Calculated properties

crystal  space group  case  method  remark  substitution energy E_sub [eV]
zinc molybdenum oxide  P2/c  mercury-for-zinc substitution (HgZn), site fraction 1/4  PBEsol  -  2.8
AgHg2InTe4  I-42m  antimony-for-tellurium substitution (SbTe), site fraction 1/16  HSE06  -  1.3
InGaSe2  Pmm2  cadmium-for-gallium substitution (CdGa) (site 2 of 2), site fraction 1/8  r²SCAN+D3(BJ)  -  0.9
Fe3Ni5  Cmmm  Zn substituting for Ni (site 2 of 3), 1 in 20  r2SCAN  doubtful: it includes the strain energy of another functional's geometry  0.3
MgFeBi2O6  R3  lithium-for-magnesium substitution (LiMg), site fraction 1/4  r2SCAN  doubtful  2.3
ruthenium oxide  P42/mnm  germanium-for-ruthenium substitution (GeRu), site fraction 1/8  PBEsol  -  -1.4
NiTi  Pnma  Nb substituting for Ti, 1 in 16  PBEsol  -  0.6
L10 NbIr  -  antimony-for-iridium substitution (SbIr), site fraction 1/16  TM  doubtful: it includes the strain energy of another functional's geometry  0.2
pentatantalum trisilicide  Fmmm  antimony-for-tantalum substitution (SbTa) (4-fold site), site fraction 1/20  HSE06  doubtful: it includes the strain energy of another functional's geometry  5.5
Heusler MnCo2Ge  -  magnesium-for-manganese substitution (MgMn), site fraction 1/8  PET-OMat-S (machine-learned potential)  -  0.4
Y5Ge3  P63/mcm  platinum-for-germanium substitution (PtGe), site fraction 1/12  r²SCAN+SOC  doubtful: it includes the strain energy of another functional's geometry  0.1
La2Pd4BiSb3  P-4m2  copper-for-palladium substitution (CuPd) (site 2 of 3), site fraction 1/16  MACE-MPA-0 (machine-learned potential)  -  0.8
CaOBr  -  tellurium-for-bromine substitution (TeBr) in a sheet, site fraction 1/8  HSE06  -  3.0
Ta3Sn  Pm-3n  hafnium-for-tantalum substitution (HfTa), site fraction 1/24  HSE06  -  0.2
La2Zn4GaAl3  C222  yttrium-for-lanthanum substitution (YLa), site fraction 1/6  PET-MAD-S 1.6 (machine-learned potential)  -  0.3
Rh4Zn2SnSi  P4/mmm  antimony-for-tin substitution (SbSn), site fraction 1/4  PBEsol  -  0.5
VNb2TaC4  P4/mmm  tungsten-for-niobium substitution (W_Nb), site fraction 1/8  PBEsol  -  1.3
Cu2HgSiSe2Te2  Fmm2  gallium-for-mercury substitution (GaHg), site fraction 1/4  HSE06  doubtful: it includes the strain energy of another functional's geometry  0.4
PuOsB4  Cmmm  copper-for-osmium substitution (CuOs), site fraction 1/4  PBEsol  not the ground state  0.9
Pt7Pd  Fm-3m  gold-for-platinum substitution (AuPt) (next to 12 Pt), site fraction 1/28  PBEsol  -  0.4
monoclinic lanthanum orthotantalate  P21/c  cadmium-for-tantalum substitution (CdTa), site fraction 1/4  SevenNet-0+D3(BJ) (machine-learned potential)  -  11.0
Ca2NiZn7  C222  Ag substituting for Zn (site 2 of 5), 1 in 21  MS0  doubtful: it includes the strain energy of another functional's geometry  0.1
wurtzstannite copper cadmium germanium sulfide  -  arsenic-for-sulfur substitution (AsS) (site 2 of 3), site fraction 1/16  HSE06  doubtful: it includes the strain energy of another functional's geometry  2.0
calcium titanium trioxide  Imma  phosphorus-for-oxygen substitution (PO) (4-fold site), site fraction 1/24  HSE06  -  8.0
alpha-Ta2C  P-3m1  Cu substituting for Ta, 1 in 18  PBEsol  -  3.3
CaPtIn5  P4/mmm  germanium-for-indium substitution (GeIn) (11-fold site), site fraction 1/20  r2SCAN  -  0.6
CaCuO2  P4/mmm  P substituting for O, 1 in 16  r2SCAN  -  6.0
Sc3InAl4N8  Cm  Sn substituting for Al (site 4 of 4), 1 in 8  optB88-vdW  doubtful: it includes the strain energy of another functional's geometry  4.3
Cd2GeAs4  Pnma  manganese-for-germanium substitution (MnGe), site fraction 1/4  PBEsol  doubtful  1.2
Ta3Pd  Pm-3n  Au substituting for Pd, 1 in 8  r²SCAN+D3(BJ)-ATM  -  0.4
LuGe2TaO8  I-4  sulfur-for-oxygen substitution (SO) (site 2 of 2), site fraction 1/16  r²SCAN+rVV10  -  4.5
GaPSe4  P-1  sulfur-for-selenium substitution (SSe) (site 2 of 4), site fraction 1/24  r²SCAN+D3(BJ)  -  -0.4